Simulation summary

When Sn$_8$Bi$_2$As$_3$P (Pm, #6) is calculated with DFT (PBEsol), the formation energy per atom is 0.0 eV/atom. We ran DFT (PBEsol) on LiSrP (Pnma, #62) and found that its average electron effective mass is 0.48 m_e. When CoNiAuAgSn$_4$ (Cm, #8) is calculated with DFT (PBEsol), the compression modulus is 109 GPa. We ran HSE06 hybrid DFT on the (100) surface of FeRhCu2 (I-4m2) (3.7 Å film) and found that its computed energy band gap is 0.0 eV.